Simulation summary

Compound; Space group; Case; Functional; Remark; Result
LaScNiS3; P21/m, no. 11; -; r2SCAN; -; volume 19.8 Å³ per atom
(1 0 0)-oriented Hf3Al2 surface; P42/mnm, no. 136; 7.5 Å slab; HISS; -; calculated band gap 0.00 eV
RbMgCrF6; P312; (11-20) surface, 7.8 Å film; r2SCAN; -; ionization energy 6.67 eV
HgZn2S2Te; P3m1, no. 156; tellurium-site selenium (next to 4 Zn), 1/8 substitution; PBEsol0; -; "calculated widest gap near the Fermi level 0.672 eV; calculated gap between filled and empty levels 0.672 eV"
(0 1 0)-oriented Zr2CoNi surface; P21/m, no. 11; 8.0 Å slab; TASK; -; density of states within about 0.2 eV of the Fermi level 0.757 states/eV per atom
Hf2CoAl8; P4/mmm, no. 123; -; PBEsol; -; density of states within about 0.4 eV of the Fermi level 0.374 states/eV per atom
Ag3SbTe4; C2/m, no. 12; neutral silver-on-tellurium antisite defect (next to 4 Ag and 2 Sb), supercell of 24 atoms; r2SCAN; -; density of states within about 0.4 eV of the Fermi level 0.390 states/eV per atom
Y3SnTe2; C2/m; -; HSE06; -; density of states within about 0.4 eV of the Fermi level 0.291 states/eV per atom
(10-10)-oriented CrRu2 surface; P63/mmc, no. 194; 10.7 Å slab; PBEsol; -; work function 4.32 eV
Ti5MoN6; I4/mmm, no. 139; -; vdW-DF-C09; doubtful: it includes the strain energy of another functional's geometry; energy of mixing from MoN and TiN in the Pm-3m structure -12.21 meV/atom
Au5Ga2Sn2; P-1, no. 2; -; r2SCAN; -; formation energy -0.14 eV per atom
Ni3C; P6322; (11-20) surface, 6.8 Å film; HISS; -; work function 4.66 eV